Computed values

When BaAl4 (Imma) is calculated with r2SCAN, from the Fermi surface, the mean free-carrier plasma frequency ω_pl is 4.08 eV.